{"formula": "gas-phase reaction Al(CH3)ClI → Al(CH3)Cl + I", "xc": "RPBE//PBE0-D3(BJ)", "remark": "not checked against measurements", "reaction enthalpy at 298 K [kJ/mol]": 305.9}
{"formula": "gas-phase reaction Zn(C2H5)Br → ZnHBr + C2H4", "xc": "transition-state theory on ωB97M(2)//PBE0-D3(BJ) with Lindemann falloff", "remark": "the same calculation in ωB97M-V missed its lab check on main-group rates", "log10 of the rate constant in s⁻¹ (300 °C, in 100 Pa of N2)": -7.0}